Calculated properties

* gaseous FeF(CO)⁻, triplet, anion of: carbonylfluoroiron: ωB97X-D3(BJ) Hirshfeld charge on Fe -0.10 e, Hirshfeld charge on F -0.43 e, Hirshfeld fragment charge of CO -0.47 e, Fe Hirshfeld spin population 2.56, F Hirshfeld spin population 0.04, Hirshfeld spin density on the CO ligand -0.59
* amorphous In-Ga-Zn-O (In:Ga:Zn = 1:3:2), O atom (neighbours Ga at 1.89 Å (which has 4 O), Ga at 2.08 Å (5 O), Zn at 2.09 Å (4 O), Zn at 2.12 Å (5 O)), defect-free, quenched sample 3, 1 eV broadening, energy scale calibrated to ZnO's measured peak: r2SCAN with half a core hole (remark: such values missed their lab check; a learned potential made the glass) photon energy at which the O K-edge absorption cross section first reaches 0.25 Mb 532.36 eV, O K-edge absorption centroid position in the 528–548 eV window 538.81 eV, O K-edge NEXAFS peak position (1st of 2) 536.6 eV, O K-edge XAS peak position (peak 2 of 2) 541.7 eV
* near-interfacial O_i defect in an a-HfO2/a-InGaZnO4 stack, 3.9 Å into the amorphous HfO2 from interface 1, bonded to 3 Hf + 1 O at charge +2, bonded to 3 Hf at charge -2: HSE06 (remark: one site in one model) net spin magnetic moment in charge state 0 0.00 μ_B, nearest-neighbour distance of the O atom (O–O), q = 0 1.443 Å, atomic charge of O in the intrinsic atomic orbital basis, charge state 0 -0.44 e
* Si(100)-(2×1), with one H on each dimer atom, reaction Ru(dmbd)(CO)3 → Ru(dmbd)(CO)2* + CO (Ru(dmbd)(CO)3 = tricarbonyl(2,3-dimethylbutadiene)ruthenium), 1.18 nm² cell: HSE06-D3(BJ)//r2SCAN+rVV10 (remark: r2SCAN+rVV10 missed its lab check on barriers) barrier height measured from the adsorbed state 1.63 eV, energy of the transition state with respect to the separated reactants 0.95 eV
* non-crystalline InGaZnO4, Ga atom (bonded to 5 O at 1.86 to 2.14 Å), defect-free, quenched sample 7: r2SCAN (remark: such values missed their lab check; a learned potential made the glass) ⁷¹Ga quadrupolar coupling constant C_Q 19.4 MHz, η (EFG) 0.14
* hydrogen interstitial defect in amorphous In-Ga-Zn oxide of metal composition In:Ga:Zn = 2:2:1, charge +1, as a hydroxyl whose O is bonded to Zn at 2.08 Å, Zn at 2.08 Å, In at 2.18 Å, with the next O 1.8 Å from H: r2SCAN (remark: a learned potential made the glass; this method's wavenumbers just missed their lab check) harmonic O–H stretch wavenumber 3274 cm⁻¹, interatomic distance of the O–H bond 0.988 Å, net Bader charge of H 0.61 e
* lone Ru ad-atom on W(211): transition-state theory on PBEsol (remark: the same calculation in r2SCAN+rVV10 missed its lab check on barriers; the prefactor is assumed, and may be tenfold off) exchange rate per path with a surface atom at 25 °C 7.7e-20 s⁻¹, exchange rate per path with a surface atom at 100 °C 1.7e-13 s⁻¹, exchange rate per path with a surface atom at 250 °C 2.8e-06 s⁻¹, exchange rate per path with a surface atom at 400 °C 0.029 s⁻¹
* interstitial boron impurity at the Σ3 (111)[1-10] symmetric tilt grain boundary in body-centered cubic molybdenum, one B atom per 0.17 nm² of boundary, pulled along its normal at 0 K with the lateral lattice held, 30-site bicrystal 4.5 Å across at its narrowest with boundaries 14 Å apart, strain counted from the clean bicrystal's length, tension positive: PBEsol normal stress under 0% tensile strain -9.7 GPa, normal stress under 3% tensile strain 3.1 GPa, normal stress under 6% tensile strain 13.0 GPa, normal stress under 9% tensile strain 21.8 GPa, normal stress under 12% tensile strain 28.0 GPa, normal stress under 15% tensile strain 31.9 GPa
* Al/Co-terminated CoAl(110) with adsorbed CH3CH2CH3: detailed balance with unit sticking on r2SCAN+rVV10//rev-vdW-DF2 (remark: the same calculation in rev-vdW-DF2 missed its lab check on binding energies; the slab's lower magnetic state isn't used) log10(k_des/s⁻¹) at 200 °C 11.1, log10(k_des/s⁻¹) at 300 °C 11.7, log10(k_des/s⁻¹) at 400 °C 12.2
* 4H-SiC(000-1) with bilayer-height steps and H termination away from the reaction site, reaction CH3Cl(g) → CH3* + Cl* (dissociative adsorption; CH3 goes to the Si atom and Cl to the C atom) at an atom of a step's edge and the lower terrace's nearest (bare Si and bare C), 2.62 nm² cell: r2SCAN+rVV10 d(C–Si) at the TS (bond formed) 2.66 Å, d(Cl–C) at the TS (bond formed) 2.28 Å, TS bond length of the C–Cl bond that is cleaved 2.39 Å, lower limit of the transition-state imaginary frequency 270 cm⁻¹
* amorphous In-Ga-Zn oxide (In:Ga:Zn = 1:3:6), interstitial H (charge 0; as H on metal; nearest metals Zn at 1.7 Å, Zn at 1.7 Å, Zn at 2.8 Å, Zn at 3.0 Å and Zn at 3.1 Å): LAK on r2SCAN geometries (remark: not checked against measurements; a learned potential made the glass; the structure isn't a minimum in HSE06; this form is never the stable one in HSE06) standard deviation of the full EPR spectrum due to In, Ga and H hyperfine splittings 7.8 mT, overall ESR hyperfine broadening from In, Ga and H nuclei (standard deviation σ, single dominant nucleus excluded) 2.5 mT, normalized participation ratio of the spin density (~150-atom cell) 0.055
* cubic trinickel silicide [Pm-3m, no. 221]: RPBE (remark: not checked against measurements; uses lower magnetic states in which it wasn't relaxed) energy of formation of a Schottky defect per formula unit in the dilute limit 5.93 eV, energy to form two complementary antisites, unbound and far apart 2.06 eV, E_f(V_Ni + Ni_i) at infinite separation 4.39 eV, E_f(V_Si + Si_i) at infinite separation 5.65 eV